First-principles data

Q: What does HSEsol give for the (010) surface of Ti3Sn (Cmcm) (15.6 Å film)?
A: The density of states within about 0.2 eV of the Fermi level is 0.699 states/eV per atom.

Q: What does OFR2 give for the (100) surface of CoAl3 (P42/mnm) (6.2 Å film)?
A: The density of states within about 0.2 eV of the Fermi level is 0.650 states/eV per atom.

Task: estimate the r2SCAN+rVV10 result for AlY<sub>3</sub>Se<sub>2</sub> (Immm, #71).
Answer: density of states within about 0.2 eV of the Fermi level 0.205 states/eV per atom

Q: What does r2SCAN give for the (110) surface of CuNi<sub>2</sub> (C2/c, #15) (10.7 Å thick film)?
A: The density of states within about 0.2 eV of the Fermi level is 1.069 states/eV per atom, the spin polarisation near the Fermi level is -71.11 % and the largest spin moment on one atom is 0.855 μB.

Task: estimate the r2SCAN+SOC result for the (10-10) surface of Ga<sub>2</sub>Au<sub>2</sub>MgSr (P-3m1, #164) (11.6 Å thick film) (remark: doubtful).
Answer: density of states within about 0.2 eV of the Fermi level 0.469 states/eV per atom

Q: What does rev-vdW-DF2 give for a sheet of Zr3S3Se2Te (Cm) (1 layer)?
A: The density of states within about 0.2 eV of the Fermi level is 0.205 states/eV per atom.

Q: What does PBEsol give for the (111) surface of Ni<sub>6</sub>Y<sub>2</sub>B (Fm-3m, #225) (17.8 Å thick film) (remark: doubtful: the average over energy may be far from the value at the Fermi level itself, and can even change the other way)?
A: The density of states within about 0.2 eV of the Fermi level is 0.536 states/eV per atom.

Q: What does HSE06 give for Pd<sub>5</sub>Rh (P4/mmm, #123)?
A: The density of states within about 0.2 eV of the Fermi level is 1.090 states/eV per atom.

Task: estimate the HSE06 result for the (110) surface of Ca4Mg (I4/m) (20.3 Å film).
Answer: density of states within about 0.2 eV of the Fermi level 0.985 states/eV per atom

Q: What does HSE06 give for Cu<sub>5</sub>Ag<sub>4</sub> (P-1, #2)?
A: The density of states within about 0.2 eV of the Fermi level is 0.223 states/eV per atom.

Q: What does r2SCAN give for ZnAuYLa (P4mm, #99)?
A: The density of states within about 0.2 eV of the Fermi level is 0.756 states/eV per atom and the mean Fermi velocity is 3.514 10⁵ m/s.

Task: estimate the LDA result for the (100) surface of ZrCaP (P4/nmm, #129) (18.5 Å thick film).
Answer: density of states within about 0.2 eV of the Fermi level 0.561 states/eV per atom